Formula & Space group & Case & Theory & Remark & Result \\
\hline
orthorhombic La-Y-Ir-Zn compound LaYIr₂Zn & Pmmn & m/n superlattice, m = 2, n = 2 & DFT (r2SCAN) & - & mean interatomic distance between yttrium and its 15 nearest neighbouring atoms 3.303 Å \\
monoclinic BaSrCa₄SeTe₅ & C2/m & m/n superlattice, m = 2, n = 2 & hybrid DFT (HSE06) & - & mass density 4.481 g/cm3; average nearest-neighbor distance 3.156 Å; lattice parameter along the a axis 7.944 Å; unit cell dimension b 13.76 Å; cell parameter along the c axis 15.18 Å; lattice parameter β (conventional cell) 99.92 degrees \\
monoclinic USbAsO₆ & Cm & m/n superlattice, m = 1, n = 1 & HSE06+D3(BJ) & doubtful & m_e* 5.98 m₀ \\
monoclinic InSeS & C2/m & - & LAK & doubtful: it includes the strain energy of another functional's geometry & ΔH_f -0.6 eV per atom \\